First-principles data

* Ge2Si5C (P3m1), at a pressure of 12 GPa: DFT (PBEsol) electronic DOS in a window of about ±0.2 eV centered on the Fermi energy 0.153 states/eV per atom
* LaAlTiO5 (C2/c), (001) biaxial strain, ε = +1.5%: HSE06 hybrid DFT computed minimum direct energy gap 5.388 eV, hole effective mass m_h* harmonically averaged over directions 3.635 m₀, strain energy per atom 4.111 meV/atom, mean in-plane stress σ_∥ (positive = tensile) 3.807 GPa
* Ag6GeSO8 (I41/amd): revTPSS computed bandgap energy 0.00 eV
* MnFe3Ga4 (P4/mmm): DFT-LDA K_0 207 GPa
* TiBi (Pm-3m): rMS-RPBEl computed bandgap energy 0.00 eV
* Pd4NiCuGa2 (P4/mmm): DFT (PBEsol) electronic DOS in a window of about ±0.2 eV centered on the Fermi energy 0.442 states/eV per atom
* BaSrPbF6 (Imm2), uniaxial strain ε = -1% along [100]: PET-OMat-S (machine-learned potential) cell volume per atom 18.4 Å^3/atom
* ZnGaSnAs3 (Imm2): DFT (PBEsol) formation energy per atom -0.17 eV/atom
* LiAc2OsSe6 (Fm-3m): DFT (PBEsol) electronic DOS in a window of about ±0.2 eV centered on the Fermi energy 0.942 states/eV per atom
* RbGaBiH (P3m1): MACE-MPA-0 (machine-learned potential) lowest zone-centre optic mode frequency (negative when imaginary) 57.89 cm⁻¹
* Ba2AuN (Cmcm), (001) biaxial strain, ε = -1%: MACE-MPA-0 (machine-learned potential) strain energy per atom 1.228 meV/atom, mean in-plane stress σ_∥ (positive = tensile) -0.696 GPa
* Cr5Cu (P4/mmm): DFT (PBEsol) K_0 252 GPa